First-principles data

Q: What does r²SCAN, with a whole hole give for cubic K2LiAlF6 in Fm-3m (element: Li, hole: whole)?
A: The first inflection of the Li K edge with a whole hole is 62.10 eV, the first peak of the Li K edge with a whole hole is 62.50 eV, the cross-section at the first peak of the Li K edge with a whole hole is 26.70 Mb and the tallest peak of the Li K edge with a whole hole is 62.50 eV.